crystal  space group  case  method  density of states within about 0.2 eV of the Fermi level [states/eV per atom]
NbCo3  P63/mmc  -  PBEsol  0.999
TiMoAl6  C2/m  (010) surface, 5.7 Å film  LDA  0.644